DFT (PBE) gives the (010) surface of Pb5S4Se (C2/m) (6.4 Å film) an electron affinity (EA) of 4.27 eV.
DFT (PBEsol) gives the (100) face of monoclinic Sn2ZnO3 (C2/m) (film thickness 13.3 Å) an electron affinity (EA) of 3.06 eV.
DFT (PBEsol) predicts that the (001) face of monoclinic TiMoN2O2 (C2/m) (film thickness 6.3 Å) has an electron affinity (EA) of 5.02 eV.
WC gives a freestanding sheet of ε-MoO3 (1-layer slab) an electron affinity (EA) of 6.80 eV. In the lab, MoO3 (Pnma) shows an electron affinity of 6.4 eV.
PBE+D3(BJ) gives the (110) surface of zinc-blende CdTe (F-43m) (9.4 Å film) an electron affinity (EA) of 3.91 eV. In experiments on CdTe (cubic, F-43m), the electron affinity is 4.4 eV.
PBE+D3(BJ) predicts that the (001) face of stranskiite (CuZn2As2O8) (film thickness 12.6 Å) has an electron affinity (EA) of 5.57 eV.
HSE06 hybrid DFT gives the (11-20) face of trigonal MgCdAsCl (P3m1) (film thickness 6.6 Å) an electron affinity (EA) of 4.05 eV.
r2SCAN meta-GGA gives the (0001) face of corundum-type In2O3 (film thickness 7.3 Å) an electron affinity (EA) of 4.84 eV. Experiment gives In2O3 (Ia-3) an electron affinity of 4.3 eV.
HSE06 hybrid DFT gives the (110) surface of anatase TiO2 (I41/amd) (6.7 Å film) an electron affinity (EA) of 3.72 eV. In experiments on TiO2 (anatase, I41/amd), the electron affinity is 3.9 eV.
HSE06@PBE predicts that a freestanding sheet of hexagonal GaS (P-6m2) (N = 4 layers) has an electron affinity (EA) of 3.74 eV.
DFT (PBE) gives the (11-20) face of CuPt-ordered In2SbAs (film thickness 4.5 Å) an electron affinity (EA) of 3.71 eV.
r²SCAN+D4 predicts that a freestanding sheet of skippenite (Bi2Se2Te) (R-3m) (1-layer slab) has an electron affinity (EA) of 4.63 eV.
rSCAN gives the (010) surface of HfO2 (Pca21) (15.2 Å film) an electron affinity (EA) of 3.46 eV. Experimentally, HfO2 (phase not stated) has an electron affinity of 2.7 eV.
r2SCAN meta-GGA predicts that the (11-20) face of wurtzite GaAs (P63mc) (film thickness 10.1 Å) has an electron affinity (EA) of 3.90 eV. In experiments on GaAs (F-43m), the electron affinity is 4.07 eV (300 K).
DFT (PBEsol) gives the (100) face of orthorhombic SrCl2 (Pnnm) (film thickness 13.2 Å) an electron affinity (EA) of 2.48 eV.
DFT-LDA predicts that the (10-10) face of 2H-AlP (film thickness 13.3 Å) has an electron affinity (EA) of 4.20 eV.